First-principles data

Task: estimate the PET-MAD-S 1.6+D3(BJ) (machine-learned potential) result for γ-InSe (uniaxially strained by +2.25% along [11-20]).
Answer: mean atomic volume 29.5 A^3/atom

Q: What does r2SCAN give for tetragonal ordered Sn0.5Ge0.5N in I-42d, No. 122 (under 16 GPa pressure)?
A: The length of lattice vector a is 5.499 Å, the cell parameter along the c axis is 6.760 Å, the density is 7.128 g/cm³, the average nearest-neighbour interatomic distance is 1.995 Å, the minimum first-shell distance around Ge is 1.835 Å and the maximum distance from Ge to its first-shell neighbors is 1.835 Å.

Q: What does SevenNet-l3i5 (machine-learned potential) give for monoclinic CuO4Zn3 in Cm, No. 8?
A: The Voigt–Reuss–Hill shear modulus is 24.69 GPa, the Hill Young's modulus EH is 69.34 GPa, the ν (Hill average) is 0.404, the aggregate compressional wave velocity VP is 5.305 km s⁻¹, the polycrystalline transverse sound velocity is 2.126 km s⁻¹ and the Debye characteristic temperature from elastic data is 310.6 K.

Q: What does SevenNet-0 (machine-learned potential) give for HfTiO4 in P-4m2?
A: The mean atomic volume is 10.7 A^3/atom.